First-principles data

| Formula | Symmetry | Theory | Result |
|---|---|---|---|
| CrS6Sb2 | C2/m, No. 12 | r2SCAN+rVV10 | absolute value of the spin moment μS at the Cr site (SOC included) 2.64 μ_B |
| Mn3Sn2 | Pnma | DFT-r2SCAN | absolute value of the spin moment μS at the Sn site (SOC included) 0.14 μ_B; net μ_spin (SOC) 10.60 μB per formula unit |
| HfPaSe4 | C2/m, No. 12 | r2SCAN+rVV10 | absolute value of the spin moment μS at the Pa site (SOC included) 0.80 μ_B |
| Br6MnSn2 | C2/m, No. 12 | r2SCAN+U+rVV10 | absolute value of the spin moment μS at the Mn site (SOC included) 4.53 μ_B |
| O4TaTi | Cmmm, No. 65 | r2SCAN+U | absolute value of the spin moment μS at the Ti site (SOC included) 0.69 μ_B |
| AmS2Br2 | C2/m | r2SCAN+rVV10 | absolute value of the spin moment μS at the Am site (SOC included) 5.51 μ_B; absolute value of the spin moment μS at the S site (SOC included) 0.19 μ_B |
| BiNiO6Te | P-31c, No. 163 | r2SCAN+U | absolute value of the spin moment μS at the Ni site (SOC included) 1.37 μ_B; net μ_spin (SOC) 1.00 μB per formula unit |
| Ti5TaO12 | C2/m | DFT-r2SCAN | absolute value of the spin moment μS at the Ti site (SOC included) 0.15 μ_B; net μ_spin (SOC) 0.98 μB per formula unit |
| Br2MgMnS4Sb2 | C2/m, No. 12 | r2SCAN+rVV10 | absolute value of the spin moment μS at the Mn site (SOC included) 4.29 μ_B |
| NpS2I2 | C2/m | r2SCAN+rVV10 | absolute value of the spin moment μS at the Np site (SOC included) 2.85 μ_B |
| Br6NpRb | C2/m, No. 12 | r2SCAN+rVV10 | absolute value of the spin moment μS at the Np site (SOC included) 2.18 μ_B |
| O2SnV | R-3m, No. 166 | DFT-r2SCAN | absolute value of the spin moment μS at the V site (SOC included) 1.50 μ_B |
| AmPd2Pt3 | P6/mmm, No. 191 | DFT-r2SCAN | absolute value of the spin moment μS at the Am site (SOC included) 6.02 μ_B |
| Br6Mn2Sn | C2/m, No. 12 | r2SCAN+U+rVV10 | absolute value of the spin moment μS at the Mn site (SOC included) 4.57 μ_B |
| As2BiMnO8 | I-4m2, No. 119 | r2SCAN+U | absolute value of the spin moment μS at the Mn site (SOC included) 4.27 μ_B; net μ_spin (SOC) 4.64 μB per formula unit |
| half-Heusler MnNiSb | - | DFT-r2SCAN | absolute value of the spin moment μS at the Mn site (SOC included) 3.88 μ_B; absolute value of the spin moment μS at the Ni site (SOC included) 0.18 μ_B; net μ_spin (SOC) 4.06 μB per formula unit |